Computed values

DFT (r2SCAN) predicts that rhombohedral Cs4BaF6 (space group R-3c) has a B0 of 21 GPa.
DFT (r2SCAN) predicts that triclinic SrV4O10 (space group P-1) has a B0 of 102 GPa.
r²SCAN+U gives NiV2O6 (space group P-1) a B0 of 108 GPa.
DFT (r2SCAN) gives tetragonal LiCa2FeN2 (space group P42/mnm) a B0 of 77 GPa.
DFT (r2SCAN) gives triclinic RaAs8 (space group P-1) a B0 of 31 GPa.
r²SCAN+rVV10 gives rhombohedral ordered ZnSe0.25S0.75 (space group R3m) a B0 of 78 GPa.
DFT (r2SCAN) predicts that Ti3GeO8 (space group P-43m) has a B0 of 255 GPa.
r²SCAN+D4 predicts that 1T-PtS2 (space group P-3m1) has a B0 of 47 GPa.
DFT (r2SCAN) predicts that monoclinic cesium dititanate (Cs2Ti2O5) (space group C2/m) has a B0 of 59 GPa.
DFT (r2SCAN) predicts that monoclinic Sc4SeS4 (space group C2/m) has a B0 of 73 GPa.
DFT (r2SCAN) predicts that orthorhombic strontium orthoplumbate (Sr2PbO4) (space group Pbam) has a B0 of 104 GPa.
DFT (r2SCAN) gives tetragonal Zn2SiTe4 (space group I-42m) a B0 of 33 GPa.
r²SCAN+U gives tetragonal FeIrO4 (space group I41md) a B0 of 225 GPa.
r²SCAN+rVV10 predicts that orthorhombic TiRuSi (space group Pnma) has a B0 of 206 GPa.
DFT (r2SCAN) gives cubic Cr4SiSe8 (space group F-43m) a B0 of 56 GPa.
r²SCAN+rVV10 predicts that rhombohedral indium gallium zinc oxide (ZnInGaO4) (space group R3m) has a B0 of 185 GPa.
r²SCAN+rVV10 gives ZrPdSn (space group F-43m) a B0 of 133 GPa.
DFT (r2SCAN) gives Ti3SnO8 (space group Immm) a B0 of 228 GPa.
DFT (r2SCAN) gives rhombohedral Ba6Ni5O15 (space group R32) a B0 of 109 GPa.
DFT (r2SCAN) predicts that orthorhombic NiPdSi2 (space group Pmc21) has a B0 of 172 GPa.
r²SCAN+rVV10 predicts that tetragonal Zn2InSe4 (space group I-4) has a B0 of 40 GPa.
r²SCAN+U predicts that orthorhombic K2NaMnO4 (space group Fddd) has a B0 of 44 GPa.
DFT (r2SCAN) gives RbLiO (space group Pnma) a B0 of 34 GPa.
DFT (PBEsol) gives orthorhombic LaNiAg (space group Cmcm) a B0 of 76 GPa.